DFT results

- amorphous Ru37Ta37N26 with one Ta atom replaced by Be, averaged over the different sites: RPBE on r²SCAN geometries (remark: not checked against measurements; a learned potential made the glass; only 1 site gave a value; sites were chosen for an easy hop of the host's atom) barrier to hop into a neighbouring Ta vacancy 0.12 eV
- amorphous Ta40W35Si25 with one Ta atom replaced by Si, averaged over the different sites: RPBE on r²SCAN geometries (remark: not checked against measurements; a learned potential made the glass; only 2 sites gave a value; sites were chosen for an easy hop of the host's atom) barrier to hop into a neighbouring Ta vacancy 0.12 eV